First-principles data

Formula  Space group  System  Method  Remark  Result
4H-SiC  P63mc  interstitial O, in its lowest form at each charge  HSE06  not checked against measurements  change in defect formation energy at -1.5% volumetric strain under hydrostatic deformation, charge state 0 217 meV; change in defect formation energy at +1.5% volumetric strain under hydrostatic deformation, charge state 0 -211 meV; E_form(ε_biax = -2%) − E_form(ε_biax = 0), (001) plane, q = 0 82 meV; E_form(ε_biax = +2%) − E_form(ε_biax = 0), (001) plane, q = 0 -105 meV; formation energy at -1% strain under [100] uniaxial stress relative to the unstrained crystal, charge state 0, energetically most favourable orientation -13 meV; formation energy at +1% strain under [100] uniaxial stress relative to the unstrained crystal, charge state 0, energetically most favourable orientation -36 meV
amorphous indium gallium zinc oxide with an atomic ratio of In:Ga:Zn = 5:1:6  -  In atom (neighbours O at 2.08, 2.11, 2.12, 2.23 and 2.23 Å; nearest metal Zn at 2.92 Å; 4.81 Å from the defect) at an O vacancy (charge +1; the missing O was bonded to 2 In, 1 Ga and 1 Zn; nearest metals Ga at 1.8 Å, In at 2.0 Å, Zn at 2.4 Å, In at 2.7 Å and In at 3.6 Å)  HSE06 on r2SCAN geometries  not checked against measurements; a learned potential made the glass; this method's Ga and In couplings were 30 to 70% too small in two measured radicals; the isotropic part lacks core polarization; this form is never the stable one in HSE06  A_iso(¹¹⁵In) 62.6 MHz; ¹¹⁵In HFCC (smallest-magnitude principal component) 59.2 MHz; ¹¹⁵In HFCC (intermediate-magnitude principal component) 59.5 MHz; largest-magnitude principal value of the ¹¹⁵In hyperfine tensor 69.0 MHz
α-cristobalite SiO2(101) with 4.9 single silanols per nm²  -  Al atom (in CH3Al; bonded to C, and to 2 O of the surface) of the adsorbed product of the step O-AlMe2* + H → O-AlMe* + CH4 (earlier: AlMe3 monomer binds at O-H and loses Me as CH4), coverage 0.61 per nm²  HSE06 ΔSCF on r2SCAN+rVV10 geometries  not checked against measurements; the product may have lower forms  Al 2p3/2 CLS (ref. Al bonded to 3 C in TMAl gas) 0.17 eV
reaction FeF(CO)4(g) + e⁻ → FeF(CO)3⁻(g) + CO⁺(g) + e⁻  -  -  PBE0-D3(BJ)//ωB97X-D3(BJ)  not checked against measurements; the double hybrid and the other functionals disagree  thermochemical onset at 0 K 12.31 eV